DFT results

r²SCAN predicts that a substitutional Pd impurity at the Cu site (Pd$_\text{Cu}$) (next to 3 Cu and 3 Si) in Ca$_2$Cu$_4$SiGe (space group P-3m1) (1 in 16) has a substitutional energy of -0.89 eV.
HISS predicts that a substitutional P impurity at the S site (P$_\text{S}$) in Y$_4$SeS$_2$ (space group R-3m) (1 in 8) has an average DOS within approximately ±0.4 eV of the Fermi level of 0.417 states/eV per atom.
PET-OMAD-S (machine-learned potential) gives intermetallic Mo$_3$IrPt$_2$ (space group P2/m) an E$_{form}$ of -0.35 eV per atom.
WC predicts that Rb$_2$MnI$_6$ (rubidium manganese iodide) (space group Fm-3m) has a magnetic moment per atom of 0.34 Bohr magnetons per atom.
PBEsol predicts that the (111) surface of K2Pt (space group Fm-3m) (8.6 Å film) has an E$_{surf}$ of 0.18 J/m².
HSE06 gives a neutral Sb antisite on the Sc site (Sb$_\text{Sc}$) (site 2 of 2) in Sc$_4$C$_2$SbTe (space group P-6m2) (32-atom cell) an average DOS within approximately ±0.4 eV of the Fermi level of 0.268 states/eV per atom.
PBEsol gives a neutral vacancy on the O sublattice (V$_\text{O}$) (2-fold site) in MnCu$_2$O$_5$ (manganese copper oxide) (space group C2/m) (32-atom cell) an average DOS within approximately ±0.4 eV of the Fermi level of 0.549 states/eV per atom, a spin polarization near the Fermi level of 5.67 % and a total spin moment m$_s$ of the cell of 1.752 μB.
r²SCAN gives the (11-20) facet of Sc$_2$InSe (scandium indium selenide) (space group R-3m) (7.3 Å film) an average DOS within approximately ±0.2 eV of the Fermi level of 0.816 states/eV per atom.
MACE-MPA-0 (machine-learned potential) gives InAl$_4$N$_2$P$_3$ (space group Cm) an average volume per atom of 17.5 A^3/atom.
SevenNet-l3i5 (machine-learned potential) predicts that BeZnHg3Te5 (space group P1) has a v$_t$ (polycrystal) of 1.495 km s⁻¹ and a θ$_D$^el of 157.0 K.
HSE06 predicts that the (110) surface of ScAuZnIn (space group F-43m) (11.7 Å film) has an average DOS within approximately ±0.2 eV of the Fermi level of 0.316 states/eV per atom.
HSE06 gives S substituting for Cl (site 1 of 2) in Rb4HCl3 (space group Cmmm) (1 in 12) a computed largest E$_g$ near the Fermi energy of 3.425 eV, a computed electronic gap between occupied and empty levels of 1.188 eV, a total spin moment m$_s$ of the cell of 1 μB and a largest local spin magnetic moment μ$_{spin}$ of 0.502 μB.